Simulation summary

| Compound | Space group | System | Theory | Remark | net magnetization [μB/atom] |
|---|---|---|---|---|---|
| cubic VF2 | Fm-3m, no. 225 | - | DFT (PBEsol) | - | 1.00 |
| cubic Ru3Al | Fm-3m, no. 225 | - | DFT (PBE) | - | 0.36 |
| cubic Cs2NaVCl6 | Fm-3m, no. 225 | - | r2SCAN meta-GGA | - | 0.20 |
| hexagonal CoTe | P63/mmc, no. 194 | in the RhTe lattice | DFT (PBEsol) | doubtful | 0.00 |
| Zr3V | Fm-3m | - | r2SCAN meta-GGA | - | 0.26 |
| cubic TiCl2 | Fm-3m, no. 225 | - | PW91 | - | 0.67 |
| WNi | Pm-3m | on the lattice of WMo | optB88-vdW | - | 0.00 |
| tetragonal NiAl | P4/mmm, no. 123 | in the NiCu lattice | DFT (PBEsol) | - | 0.00 |
| cubic MoCu2Al | F-43m, no. 216 | - | r2SCAN meta-GGA | - | 0.49 |
| cubic KVF3 | Pm-3m, no. 221 | in the KMgF3 lattice | DFT (PBEsol) | - | 0.60 |
| C15 Laves phase BaRh2 | - | - | DFT (PBEsol) | doubtful | 0.03 |
| VZrTiN3 | I4mm | on the lattice of HfZrTiN3 | RPBE | - | 0.26 |